reaction Ir(Me-amd)(CO)2* → Ir(Me-amd)(CO)* + CO* on Ir(111) precovered with 1.9 Me-amd per nm², 1.61 nm² cell, Me-amd: N,N'-dimethylacetamidinate by harmonic transition-state theory on r²SCAN+rVV10//rev-vdW-DF2 (remark: the same calculation in rev-vdW-DF2 missed its lab check on clean surfaces' barriers; may be too fast, as any rise to the separated fragments isn't counted) → decadic logarithm of the forward rate coefficient in s⁻¹ at 200 °C 11.6, decadic logarithm of the forward rate coefficient in s⁻¹ at 300 °C 11.8, decadic logarithm of the forward rate coefficient in s⁻¹ at 400 °C 11.9, log10 γ (reaction probability per gas-phase collision with the surface, no blocking by the layer, 300 °C) 0.0
elementary step CHCHCCCHCHCC* + * → CCHCCCHCHCC* + H* on Rh(100) by harmonic transition-state theory on RPBE//rev-vdW-DF2 → decadic logarithm of the forward rate coefficient in s⁻¹ at 200 °C 6.5, decadic logarithm of the forward rate coefficient in s⁻¹ at 300 °C 7.7, decadic logarithm of the forward rate coefficient in s⁻¹ at 400 °C 8.5, base-10 logarithm of the per-site reverse rate constant in s⁻¹ at 300 °C and unit coverages 7.5
RuCl2(CO)3* → RuCl2(CO)2* + CO* on Ru(0001) precovered with 3.9 Cl atoms/nm², 1.02 nm² of surface per periodic cell by harmonic transition-state theory on RPBE//rev-vdW-DF2 (remark: the layer rearranges into a higher form than its reference, and a lower one may exist; the saddle has no imaginary mode on a rigid slab; may be too fast, as any rise to the separated fragments isn't counted) → decadic logarithm of the forward rate coefficient in s⁻¹ at 200 °C 8.7, decadic logarithm of the forward rate coefficient in s⁻¹ at 300 °C 9.2, decadic logarithm of the forward rate coefficient in s⁻¹ at 400 °C 9.6